First-principles data

[r²SCAN+U and HSE06] quadruple perovskite SmCu₃Fe₄O₁₂: highest polar longitudinal frequency = 652 cm-1
[r²SCAN+U and HSE06] Sr₂La₂Cr₃MoO₁₂ (C2/m): highest polar longitudinal frequency = 784 cm-1
[r²SCAN and r²SCAN+rVV10] In2Te2S (Imm2): highest polar longitudinal frequency = 359 cm-1
[DFT-r2SCAN] sodium yttrium sulfide (NaYS₂) (R-3m): highest polar longitudinal frequency = 332 cm-1
[r²SCAN+U and HSE06] BiMoO4 (Pnc2): highest polar longitudinal frequency = 795 cm-1
[DFT-r2SCAN] LiBa₂ReN₄ (P2₁/m): highest polar longitudinal frequency = 979 cm-1
[r²SCAN and r²SCAN+rVV10] HgP2 (P-3m1): highest polar longitudinal frequency = 52 cm-1
[r²SCAN+U and HSE06] MnInCr₂O₆ (P1): highest polar longitudinal frequency = 724 cm-1
[DFT-r2SCAN] half-Heusler TaRhSn: highest polar longitudinal frequency = 260 cm-1
[r²SCAN and r²SCAN+rVV10] Ba₂ScGaS₅ (Cmc2₁): highest polar longitudinal frequency = 397 cm-1
[r²SCAN and r²SCAN+rVV10] Ag₂CdSnSeS₃ (Cm): highest polar longitudinal frequency = 353 cm-1
[DFT-r2SCAN] Cd₄Al₆MoO₁₆ (I-43m) (remark: has imaginary modes): highest polar longitudinal frequency = 947 cm-1
[DFT-r2SCAN] Pr₃Si₂S₈Br (C2/c): highest polar longitudinal frequency = 577 cm-1
[DFT-r2SCAN] CaSnTeO₆ (P312): highest polar longitudinal frequency = 719 cm-1
[r²SCAN and HSE06] RbGdO₂ (R-3m): highest polar longitudinal frequency = 501 cm-1
[r²SCAN and r²SCAN+rVV10] CaZn₂(BO₃)₂ (P-3): highest polar longitudinal frequency = 1377 cm-1
[r²SCAN and r²SCAN+rVV10] GaSeS (P1): highest polar longitudinal frequency = 421 cm-1
[DFT-r2SCAN] aluminum orthovanadate (AlVO₄) (P-1): highest polar longitudinal frequency = 1084 cm-1
[r²SCAN and HSE06] GdPtSb (F-43m): highest polar longitudinal frequency = 153 cm-1
[r²SCAN+rVV10 and HSE06] MnSbSe₂I (C2/m): highest polar longitudinal frequency = 231 cm-1
[DFT-r2SCAN] BiMg2O2(PO4) (Cmcm): highest polar longitudinal frequency = 1158 cm-1
[r²SCAN and r²SCAN+rVV10] NaAlTe₂ (I4/mcm): highest polar longitudinal frequency = 334 cm-1
[DFT-r2SCAN] Lu2Hf2O7 (C2/m): highest polar longitudinal frequency = 948 cm-1
[r²SCAN and HSE06] La5Gd3O12 (P1): highest polar longitudinal frequency = 571 cm-1